compound, space group, case, functional, remark, surface formation energy [J m-2]
Mg4GaSn5, P4/mmm, "(110) surface, 9.4 Å film", HISS, doubtful: it includes the strain energy of another functional's geometry, 0.45
ordered Ba₀.₇₅Ca₀.₂₅, P6̄m2, "(112̄0) facet, t_film = 6.3 Å", HSE06 hybrid DFT, doubtful: it includes the strain energy of another functional's geometry, 0.31
beta-NaFeO2-type lithium indium sulfide, -, "(100) facet, t_film = 3.4 Å", r2SCAN meta-GGA, -, 0.44
Sc₂AlNbO₇, Cm, "(010) facet, t_film = 4.4 Å", SevenNet-l3i5 (machine-learned potential), -, 1.24
Mg₃Zr₄, P6₃/m, "(0001) facet, t_film = 7.5 Å", HSE06 hybrid DFT, doubtful: it includes the strain energy of another functional's geometry, 1.36
LaRhAsO, P4/nmm, "(100) facet, t_film = 8.2 Å", HSE06 hybrid DFT, doubtful: it includes the strain energy of another functional's geometry, 0.91
Y2Fe3Si, P63/mmc, "(10-10) surface, 13.2 Å film", GGA-PBEsol, -, 1.70
CaInN, P4/nmm, "(110) facet, t_film = 10.2 Å", MS0, doubtful: it includes the strain energy of another functional's geometry, 0.50
Ba3Au, R-3m, "(11-20) surface, 6.9 Å film", HSE06 hybrid DFT, doubtful: it includes the strain energy of another functional's geometry, 0.36
ScZrTi₂P₂, I4mm, "(100) facet, t_film = 3.7 Å", r2SCAN meta-GGA, -, 2.01
Ni3Sn-type La₃Al, P6₃/mmc, "(0001) facet, t_film = 5.4 Å", r2SCAN meta-GGA, -, 0.82
CsCo₂S₂, I4/mmm, "(101) facet, t_film = 10.7 Å", CHGNet 0.3.0 (machine-learned potential), -, 0.20
LaZnSi, P6̄m2, "(112̄0) facet, t_film = 23.0 Å", GGA-PBEsol, -, 1.43
ScHf5C6, C2/m, "(010) surface, 9.8 Å film", HSE12s, doubtful: it includes the strain energy of another functional's geometry, 3.79
C49-titanium disilicide, -, "(110) facet, t_film = 17.0 Å", GGA-PBEsol, -, 2.10
MgSc₃In₂, P4/mmm, "(110) facet, t_film = 10.0 Å", SCAN+rVV10, doubtful: it includes the strain energy of another functional's geometry, 1.27
BaAg₂BSe₄, I4̄2m, "(100) facet, t_film = 6.8 Å", SevenNet-0 (machine-learned potential), -, 0.23
rubidium hydrogen sulfide, P2₁/m, "(010) facet, t_film = 5.0 Å", r2SCAN+D3(BJ), -, 0.27
Sc₄ZrRu₅, P4/mmm, "(110) facet, t_film = 9.0 Å", HISS, doubtful: it includes the strain energy of another functional's geometry, 2.30
Pt6Ni5P, Immm, "(001) surface, 11.5 Å film", MACE-MPA-0 (machine-learned potential), -, 1.77
Sc₄PdGa₃, P4/mmm, "(110) facet, t_film = 4.7 Å", GGA-PBEsol, -, 1.39
RhGa₄, P4̄2₁c, "(001) facet, t_film = 9.7 Å", PET-OMat-S (machine-learned potential), -, 0.90
Cu₂SiSe₃, Cmc2₁, "(100) facet, t_film = 5.7 Å", r2SCAN meta-GGA, -, 0.24
MgTi₂Pt₂, P4/mbm, "(101) facet, t_film = 9.6 Å", r2SCAN+SOC, doubtful: it includes the strain energy of another functional's geometry, 1.78